Computed values

vdW-DF2 run on CoAgCu3 [R3m, rhombohedral], neutral Cu vacancy defect (Vac_Cu) (next to 3 Ag and 9 Cu), 35-atom cell, from the pure elements (remark: doubtful: it includes the strain energy of another functional's geometry) finished: E_f = -0.02 eV